{"compound": "K2BaNb2O7", "space_group": "I4/mmm", "method": "DFT-r2SCAN", "density of states effective mass for electrons [mₑ]": 1.2, "effective conduction band density of states (300 K) [per cm³]": 3.4e+19, "ΔE to next CB [eV]": 0.05, "hole mass [mₑ]": 3.7, "hole density-of-states effective mass [mₑ]": 5.6, "effective valence band density of states (300 K) [per cm³]": 3.3e+20}
{"compound": "TaNbCo2Sn2", "space_group": "Pm", "method": "DFT-r2SCAN", "density of states effective mass for electrons [mₑ]": 2.9, "effective conduction band density of states (300 K) [per cm³]": 1.2e+20, "ΔE to next CB [eV]": 0.00, "hole mass [mₑ]": 1.4, "hole density-of-states effective mass [mₑ]": 4.6, "effective valence band density of states (300 K) [per cm³]": 2.5e+20}
{"compound": "Zn2MnPN4", "space_group": "I-42m", "method": "DFT-r2SCAN", "density of states effective mass for electrons [mₑ]": 0.84, "effective conduction band density of states (300 K) [per cm³]": 1.9e+19, "energy of the next same-spin conduction band above the lowest conduction band [eV]": 1.83, "hole mass [mₑ]": 0.60, "hole density-of-states effective mass [mₑ]": 0.86, "effective valence band density of states (300 K) [per cm³]": 2e+19}
{"compound": "Cu2As2O7", "space_group": "C2/c", "method": "DFT-r2SCAN", "density of states effective mass for electrons [mₑ]": 8.1, "effective conduction band density of states (300 K) [per cm³]": 5.7e+20, "energy of the next same-spin conduction band above the lowest conduction band [eV]": 0.00, "hole mass [mₑ]": 5.3, "hole density-of-states effective mass [mₑ]": 7.5, "effective valence band density of states (300 K) [per cm³]": 5.2e+20}
{"compound": "Tl3Bi3NpSe8", "space_group": "R-3m", "method": "r²SCAN+rVV10", "density of states effective mass for electrons [mₑ]": 0.29, "effective conduction band density of states (300 K) [per cm³]": 3.9e+18, "energy of the next same-spin conduction band above the lowest conduction band [eV]": 0.11, "hole mass [mₑ]": 0.46, "hole density-of-states effective mass [mₑ]": 0.41, "effective valence band density of states (300 K) [per cm³]": 6.5e+18}
{"compound": "Na3Li2AlSi2O8", "space_group": "Cmce", "method": "DFT-r2SCAN", "density of states effective mass for electrons [mₑ]": 0.50, "effective conduction band density of states (300 K) [per cm³]": 8.8e+18, "ΔE to next CB [eV]": 1.37, "hole mass [mₑ]": 14, "hole density-of-states effective mass [mₑ]": 11, "effective valence band density of states (300 K) [per cm³]": 9.7e+20}
{"compound": "RbK2OI", "space_group": "P4/mmm", "method": "r²SCAN+rVV10", "density of states effective mass for electrons [mₑ]": 0.35, "effective conduction band density of states (300 K) [per cm³]": 5.2e+18, "ΔE to next CB [eV]": 0.62, "hole mass [mₑ]": 1.4, "hole density-of-states effective mass [mₑ]": 2.7, "effective valence band density of states (300 K) [per cm³]": 1.1e+20}
{"compound": "NaHoS2", "space_group": "R-3m", "method": "DFT-r2SCAN", "density of states effective mass for electrons [mₑ]": 1.4, "effective conduction band density of states (300 K) [per cm³]": 4.1e+19, "ΔE to next CB [eV]": 2.78, "hole mass [mₑ]": 0.98, "hole density-of-states effective mass [mₑ]": 1.9, "effective valence band density of states (300 K) [per cm³]": 6.8e+19}